Simulation summary

α-cristobalite SiO2(101) surface with 4.9 single silanol groups per nm², band of the antisymmetric deformation of CH3 bonded to Si (6 modes per cell) at the reacting site before the step O-SiMe3* + WF6 → O-WF5* + SiMe3F (earlier: SiMe3(NMe2) binds at O-H and loses NMe2 as HNMe2), simulation cell of 1.6 nm² by r²SCAN+rVV10 (remark: such values missed their lab check in r2SCAN+rVV10) -> harmonic frequency ω of the band's lowest-frequency mode 1434 1/cm, harmonic wavenumber of the highest mode in the band 1465 1/cm, harmonic wavenumber for polarization perpendicular to the surface 1460 1/cm, ω_harm (E ∥ surface) 1449 1/cm
bare Co(0001), ordered monolayer of the sulfonic acid C6H6O3S (R-SO3H → RSO3* + ½ H2, R = phenyl), 4.76 molecules per nm², 2 per cell by rev-vdW-DF2 -> mean molecule–substrate bond count 3 per molecule, average adsorbate–substrate bond length d(O–Co) 2.13 angstrom
ordered GeSe0.75S0.25 in P-1, K_Ge, ordered alloy, 2i site coordinated by 1 S and 2 Se, mean distance 2.53 Å by r²SCAN+rVV10 -> K–S nearest-neighbour bond length for charge -1 3.08 angstrom, K off-site displacement, q = -1 0.54 angstrom
a-InGaZnO (In:Ga:Zn = 3:2:1), H atom (of a hydroxyl; nearest O at 0.990 and 1.90 Å; its O has Ga at 1.95 Å (which has 4 O), In at 2.20 Å (5 O), In at 2.35 Å (6 O)) at interstitial H (charge +1; as a hydroxyl; nearest metals Ga at 2.4 Å, In at 2.5 Å, In at 2.8 Å, In at 2.9 Å and In at 3.0 Å) by HSE06 on r²SCAN geometries (remark: such values missed their lab check, which had only other elements; a learned potential made the glass) -> nuclear quadrupole coupling constant C_Q of ²H 0.226 MHz, η (EFG) 0.06
hydroxylated α-Al2O3(0001) (15.3 bridging OH/nm²), C atom (in C10H24N3W; bonded to 3 H and C; one of 6 alike) of the adsorbed product of the step O-H* + W(NtBu)2(NMe2)2 → O-W(NtBu)2(NMe2)* + HNMe2, adsorbate coverage of 0.73 per nm² by HSE06 ΔSCF on r²SCAN+rVV10 geometries (remark: not checked against measurements; the product may have lower forms) -> core-level C 1s binding-energy shift (relative to C bonded to 3 H and C in gaseous W(NtBu)2(NMe2)2) -1.30 eV
amorphous In-Ga-Zn oxide (In:Ga:Zn = 2:1:2), Zn atom (bonded to 4 O; 2.90 Å from the defect) at an O vacancy holding one H (charge +1; as H on metal; the missing O was bonded to 2 In and 1 Zn; nearest metals In at 2.0 Å, Zn at 2.1 Å, In at 2.1 Å, Zn at 2.9 Å and Ga at 3.6 Å) by HSE06 on r²SCAN geometries (remark: such values missed their lab check; a learned potential made the glass) -> ⁶⁷Zn NQCC (C_Q) 14.6 MHz
Cl transport along the Σ7 symmetric tilt grain boundary of fcc Cu (boundary plane (321), tilt axis [-111]) by r2SCAN (remark: this method missed its lab check) -> migration energy of the substitutional chlorine–copper vacancy complex along [-111] 0.98 eV, migration energy of the substitutional chlorine–copper vacancy complex along [1-45] 0.98 eV
Mo interstitial in a-MgSiO3, charge state +3, EF at midgap, averaged over the lowest-energy site of each cell by PBEsol on r²SCAN geometries (remark: not checked against measurements; a learned potential made the glass) -> E_sol (ref. bulk Mo) 3.35 eV, E_sol (ref. free Mo atom) -3.77 eV
parallel-stacked CdCl2 on top of SnSe2 with AbC CaB stacking, stacking listed bottom to top, anions in uppercase, layers strained to a common in-plane lattice constant by optB86b-vdW (remark: not checked against measurements) -> ΔV (top vacuum − bottom vacuum) 49.4 mV
the transition state of the gas-phase ligand exchange SiH2F2 + BH3 → SiH3F + BH2F, singlet path by ωB97X-D3(BJ) -> distance between the Si and F atoms of the bond being broken 1.79 angstrom, bond order (Mayer) of the Si–F bond undergoing cleavage 0.63, distance between the B and H atoms of the bond being broken 1.27 angstrom, bond order (Mayer) of the B–H bond undergoing cleavage 0.61, Si···H separation in the nascent bond 1.76 angstrom, Mayer's bond order for the nascent silicon-hydrogen bond 0.37
a-InGaZnO (In:Ga:Zn = 1:3:6), O atom (bonded to 1 Ga and 3 Zn; 2.73 Å from the defect) at an O vacancy holding one H (charge +1; as H on metal; the missing O was bonded to 1 Ga and 2 Zn; nearest metals Zn at 1.8 Å, Ga at 1.8 Å, Ga at 2.8 Å, Zn at 2.9 Å and Zn at 3.4 Å) by LAK on r²SCAN geometries (remark: such values missed their lab check; a learned potential made the glass; the sign means little, as η is near 1) -> C_Q (e²qQ/h) of ¹⁷O 2.09 MHz
Ti(NMe2)4 adsorbed on hydroxylated β-Ga2O3(010), with 5.8 terminal OH and 5.8 bridging OH per nm², coverage 0.73 per nm², reacted: TiC8H25N4 (with H from the surface, on O) by rev-vdW-DF2//r²SCAN+rVV10 (remark: not checked against measurements; other products may be lower) -> reactive chemisorption energy, gas-phase reference (negative = exothermic) -1.33 eV